DFT results

Q: What does PET-OMat-S (machine-learned potential) give for PtPdAgGa [No. 99]?
A: The Hill shear modulus is 46.29 GPa, the Young's modulus E in the Hill approximation is 125.0 GPa, the C11 is 212.3 GPa, the C12 is 89.93 GPa, the C13 is 118.1 GPa and the C33 is 178.7 GPa.

Task: estimate the MACE-MPA-0 (machine-learned potential) result for Ba₂SrH₃O₃Br₃ [No. 146].
Answer: Hill shear modulus 8.31 GPa, Young's modulus E in the Hill approximation 22.97 GPa, highest Gamma-point phonon wavenumber of the calculated cell 3603 cm⁻¹, SrHOBr–BaHOBr mixing energy (P3m1 endmembers as reference) -2.013 meV/atom, Poisson's ratio (Hill) 0.382 and longitudinal wave velocity of the polycrystalline aggregate 3.276 km/s

Task: estimate the PET-OMat-S (machine-learned potential) result for CdZn₃O₄ [No. 166].
Answer: Hill shear modulus 51.13 GPa, Young's modulus E in the Hill approximation 137.8 GPa, C11 224.5 GPa, C12 122.0 GPa, C13 104.1 GPa and C33 246.7 GPa

Q: What does PET-OMat-S (machine-learned potential) give for NaRhSe₂ [No. 160]?
A: The Hill shear modulus is 21.67 GPa, the Young's modulus E in the Hill approximation is 57.84 GPa, the C11 is 100.5 GPa, the C12 is 37.91 GPa, the C13 is 37.30 GPa and the C33 is 98.71 GPa.

Task: estimate the GGA-PBEsol result for Mg₂SeTe [No. 123].
Answer: Hill shear modulus 37.11 GPa, Young's modulus E in the Hill approximation 91.18 GPa, C11 105.4 GPa, C12 33.55 GPa and C13 28.47 GPa

Task: estimate the PET-MAD-S 1.6 (machine-learned potential) result for TiMoN₂ [No. 58].
Answer: Hill shear modulus 155.4 GPa, Young's modulus E in the Hill approximation 387.3 GPa, Poisson's ratio (Hill) 0.246, longitudinal wave velocity of the polycrystalline aggregate 8.020 km/s, speed of sound (shear waves, polycrystal) 4.653 km/s and θ_D from the mean sound velocity 715.0 K

Q: What does MACE-MPA-0+D3(BJ) (machine-learned potential) give for Sr3BaS4 [P4/mmm]?
A: The Hill shear modulus is 31.70 GPa, the Young's modulus E in the Hill approximation is 78.08 GPa, the C11 is 87.83 GPa, the C12 is 41.00 GPa, the C13 is 16.45 GPa and the C33 is 112.7 GPa.

Task: estimate the r²SCAN result for WMo₂Si₆ [No. 21].
Answer: Hill shear modulus 165.0 GPa, Young's modulus E in the Hill approximation 398.5 GPa, Poisson's ratio (Hill) 0.207, longitudinal wave velocity of the polycrystalline aggregate 7.704 km/s, speed of sound (shear waves, polycrystal) 4.681 km/s and θ_D from the mean sound velocity 649.3 K

Task: estimate the PET-OMAD-S (machine-learned potential) result for Si₃GeC₄ [No. 215].
Answer: Hill shear modulus 165.1 GPa, Young's modulus E in the Hill approximation 390.1 GPa, highest Gamma-point phonon wavenumber of the calculated cell 802.1 cm⁻¹, SiC–GeC mixing energy (F4̄3m endmembers as reference) 11.08 meV/atom, Poisson's ratio (Hill) 0.182 and empirical-model Hv 24.93 GPa

Task: estimate the PET-MAD-S 1.6 (machine-learned potential) result for BaSrBiBr [No. 166].
Answer: Hill shear modulus 11.70 GPa, Young's modulus E in the Hill approximation 30.33 GPa, C11 40.39 GPa, C12 21.55 GPa, C13 17.54 GPa and C33 32.48 GPa

Q: What does MACE-MPA-0 (machine-learned potential) give for Fe₆Al₃V₂Si [No. 65]?
A: The Hill shear modulus is 112.6 GPa, the Young's modulus E in the Hill approximation is 282.1 GPa, the highest Gamma-point phonon wavenumber of the calculated cell is 335.6 cm⁻¹, the Fe₂AlSi–Fe₂AlV mixing energy (P4/mmm endmembers as reference) is -23.98 meV/atom, the Poisson's ratio (Hill) is 0.252 and the longitudinal wave velocity of the polycrystalline aggregate is 7.168 km/s.

Task: estimate the GGA-PBEsol result for Au₂InAlTe₄ [No. 82].
Answer: Hill shear modulus 17.57 GPa, Young's modulus E in the Hill approximation 47.50 GPa, C11 68.21 GPa, C12 45.97 GPa, C13 46.38 GPa and C33 66.54 GPa

Task: estimate the PET-MAD-S 1.6 (machine-learned potential) result for LaPtP [No. 109].
Answer: Hill shear modulus 39.21 GPa, Young's modulus E in the Hill approximation 103.8 GPa, C11 145.9 GPa, C12 67.04 GPa, C13 72.95 GPa and C33 164.9 GPa

Q: What does PET-MAD-S 1.6 (machine-learned potential) give for Li2In2S3Se [C2]?
A: The Hill shear modulus is 17.40 GPa, the Young's modulus E in the Hill approximation is 45.42 GPa, the Poisson's ratio (Hill) is 0.305, the longitudinal wave velocity of the polycrystalline aggregate is 4.108 km/s, the speed of sound (shear waves, polycrystal) is 2.175 km/s and the θ_D from the mean sound velocity is 252.2 K.

Task: estimate the MACE-MPA-0 (machine-learned potential) result for BaZnS₂O₈ [No. 148].
Answer: Hill shear modulus 29.66 GPa, Young's modulus E in the Hill approximation 75.09 GPa, C11 108.5 GPa, C12 36.37 GPa, C13 33.53 GPa and C33 69.22 GPa

Task: estimate the PET-OMAD-S (machine-learned potential) result for CsN3 [R-3m].
Answer: Hill shear modulus 2.77 GPa, Young's modulus E in the Hill approximation 7.81 GPa, C11 22.88 GPa, C12 9.11 GPa, C13 10.05 GPa and C33 26.49 GPa

Q: What does PET-OMat-S (machine-learned potential) give for In3As2 [R-3m]?
A: The Hill shear modulus is 9.39 GPa, the Young's modulus E in the Hill approximation is 26.26 GPa, the C11 is 59.35 GPa, the C12 is 31.03 GPa, the C13 is 34.58 GPa and the C33 is 72.40 GPa.

Q: What does MACE-MPA-0 (machine-learned potential) give for NiMgZn₅ [No. 123]?
A: The Hill shear modulus is 14.24 GPa, the Young's modulus E in the Hill approximation is 39.59 GPa, the C11 is 89.68 GPa, the C12 is 46.03 GPa, the C13 is 54.93 GPa and the C33 is 60.16 GPa.

Task: estimate the PET-OMat-S (machine-learned potential) result for TaNi [No. 11].
Answer: Hill shear modulus 63.63 GPa, Young's modulus E in the Hill approximation 172.7 GPa, Poisson's ratio (Hill) 0.357, longitudinal wave velocity of the polycrystalline aggregate 4.543 km/s, speed of sound (shear waves, polycrystal) 2.143 km/s and θ_D from the mean sound velocity 295.4 K

Task: estimate the GGA-PBEsol result for Ca2ZnO3 [Cc].
Answer: Hill shear modulus 18.07 GPa, Young's modulus E in the Hill approximation 50.98 GPa, Poisson's ratio (Hill) 0.410, longitudinal wave velocity of the polycrystalline aggregate 5.793 km/s and speed of sound (shear waves, polycrystal) 2.260 km/s

Task: estimate the GGA-PBEsol result for BaRhPO₆ [No. 149].
Answer: Hill shear modulus 46.63 GPa, Young's modulus E in the Hill approximation 123.7 GPa, C11 236.2 GPa, C12 121.3 GPa, C13 63.09 GPa and C33 152.2 GPa

Task: estimate the GGA-PBEsol result for Ca4PAsO [I4mm].
Answer: Hill shear modulus 43.92 GPa, Young's modulus E in the Hill approximation 106.7 GPa, C11 140.9 GPa, C12 22.88 GPa and C13 31.46 GPa

Task: estimate the SevenNet-l3i5 (machine-learned potential) result for LaYSn₂ [No. 38].
Answer: Hill shear modulus 19.99 GPa, Young's modulus E in the Hill approximation 53.65 GPa, Poisson's ratio (Hill) 0.342, longitudinal wave velocity of the polycrystalline aggregate 3.605 km/s, speed of sound (shear waves, polycrystal) 1.766 km/s and θ_D from the mean sound velocity 189.8 K

Q: What does MACE-MPA-0 (machine-learned potential) give for Rh₄As₄SO₃ [No. 8]?
A: The Hill shear modulus is 35.44 GPa, the Young's modulus E in the Hill approximation is 94.64 GPa, the Poisson's ratio (Hill) is 0.335, the longitudinal wave velocity of the polycrystalline aggregate is 4.499 km/s, the speed of sound (shear waves, polycrystal) is 2.240 km/s and the θ_D from the mean sound velocity is 300.1 K.

Q: What does PET-OMat-S (machine-learned potential) give for Rb₂NaLiTe₂ [No. 115]?
A: The Hill shear modulus is 8.85 GPa, the Young's modulus E in the Hill approximation is 22.52 GPa, the C11 is 30.74 GPa, the C12 is 8.46 GPa, the C13 is 11.54 GPa and the C33 is 24.39 GPa.

Task: estimate the GGA-PBEsol result for CsPtO₆I [No. 149].
Answer: Hill shear modulus 23.16 GPa, Young's modulus E in the Hill approximation 60.97 GPa, C11 148.8 GPa, C12 76.95 GPa and C13 19.40 GPa

Task: estimate the PET-OMAD-S (machine-learned potential) result for Cs3Li2I5 [Imm2].
Answer: Hill shear modulus 6.16 GPa, Young's modulus E in the Hill approximation 15.83 GPa, Poisson's ratio (Hill) 0.284, longitudinal wave velocity of the polycrystalline aggregate 2.163 km/s, speed of sound (shear waves, polycrystal) 1.188 km/s and θ_D from the mean sound velocity 115.5 K

Q: What does PET-MAD-S 1.6 (machine-learned potential) give for Ca2YZn3 [P4/mmm]?
A: The Hill shear modulus is 28.73 GPa, the Young's modulus E in the Hill approximation is 70.65 GPa, the C11 is 73.93 GPa, the C12 is 29.78 GPa, the C13 is 28.03 GPa and the C33 is 72.40 GPa.

Task: estimate the SevenNet-l3i5 (machine-learned potential) result for FeGaGe [F-43m].
Answer: Hill shear modulus 6.41 GPa, Young's modulus E in the Hill approximation 18.70 GPa, C11 78.93 GPa, C12 72.09 GPa, C44 9.75 GPa and Poisson's ratio (Hill) 0.458

Task: estimate the PET-MAD-S 1.6 (machine-learned potential) result for NbAl5 [P6322].
Answer: Hill shear modulus 50.02 GPa, Young's modulus E in the Hill approximation 130.0 GPa, C11 152.6 GPa, C12 87.93 GPa, C13 67.57 GPa and C33 225.9 GPa

Task: estimate the MACE-MPA-0 (machine-learned potential) result for indium orthoarsenate (InAsO₄) [No. 63].
Answer: Hill shear modulus 40.51 GPa, Young's modulus E in the Hill approximation 102.2 GPa, Poisson's ratio (Hill) 0.261, longitudinal wave velocity of the polycrystalline aggregate 4.990 km/s, speed of sound (shear waves, polycrystal) 2.836 km/s and θ_D from the mean sound velocity 390.0 K

Q: What does GFN1-xTB (tight binding) give for Si5GeSn4 [R3m]?
A: The Hill shear modulus is 23.86 GPa, the Young's modulus E in the Hill approximation is 63.91 GPa, the C11 is 97.69 GPa, the C12 is 50.49 GPa, the C13 is 46.88 GPa and the C33 is 113.6 GPa.